Calculated properties

Pt2GeSi2 (space group P21/m), (010) surface, 7.2 Å film; r2SCAN (remark: doubtful: it includes the strain energy of another functional's geometry); surface energy γ: 1.44 J m-2
B19 MoRh, (001) surface, 14.3 Å film; HISS (remark: doubtful: it includes the strain energy of another functional's geometry); surface energy γ: 2.43 J m-2
InPd (space group #198), (001) surface, 10.4 Å film; PBEsol; surface energy γ: 1.06 J m-2
Ni₅Ta (space group #12), (100) surface, 15.2 Å film; MACE-MPA-0 (machine-learned potential); surface energy γ: 2.37 J m-2